DFT results

| Compound | Space group | System | Theory | Volume per atom [Å³ per atom] |
|---|---|---|---|---|
| rhombohedral CaIn<sub>2</sub>SnO<sub>6</sub> | R3 | at 12 GPa | HISS | 12.0 |
| monoclinic Na<sub>2</sub>H<sub>2</sub>ClF<sub>3</sub> | Pm | (001)-plane biaxial strain: +3% | GGA-PBEsol | 15.0 |
| cubic RaHfO<sub>3</sub> | Pm-3m | - | OFR2 | 14.7 |
| orthorhombic GeSi<sub>4</sub>C<sub>5</sub> | Imm2 | - | r²SCAN | 10.6 |
| cubic ZrNb<sub>3</sub> | Fm-3m | - | GGA-PBEsol | 18.4 |
| hexagonal Al<sub>2</sub>InP<sub>3</sub> | P6<sub>3</sub>22 | (10-10)-plane biaxial strain: -3.6% | r²SCAN+rVV10 | 17.1 |
| ZnIn | P63/mmc | - | GGA-PBEsol | 20.7 |
| tetragonal Zn<sub>4</sub>Si | I-42m | - | LDA | 16.0 |